Compound	System	Theory	Remark	Effective Hubbard correlation energy U of the defect [eV]
molecule of O2 occupying an interstice of a low-density amorphous InGaZnO4 network (mass density 4.75 g/cm³)	void-adjacent site where it sits as triplet O2 in charge state 0, neither O bonded to a metal	HISS	a learned potential made the glass; not checked against measurements, and a related check on crystals missed; one site in one model	0.27